Formula, System, Method, Remark, Result
an O vacancy in a stack of monoclinic HfO2(010) between TiN(001) electrodes, "9.9 Å from the electrode's outer plane at interface 2, in the monoclinic HfO2, at a site bonded to 3 Hf, 9.4×10¹³ per cm²", r²SCAN, one site in one model; not checked against measurements, "E^f at E_F of the metal electrode, vs. O2 molecules 6.80 eV; scavenging energy to move this site's O into the electrode (negative if favourable), on an inner site of the electrode's N, which is pushed towards the interface or into it 6.89 eV; O scavenging energy, site to pre-existing electrode N vacancy (negative if favorable) 2.23 eV; ΔE(O: this site → nearer interface), negative if favorable 0.92 eV"
F on N's site in a stack of monoclinic ZrO2(010) between TiN(001) electrodes with 5.5 more O per nm², "topmost electrode plane facing the oxide at interface 1, 5 Ti ligands, N_s = 9.2×10¹³ cm⁻²", r²SCAN, one site in one model; not checked against measurements, "formation energy with E_F at the electrode Fermi level, relative to F2 and N2 molecules -2.33 eV"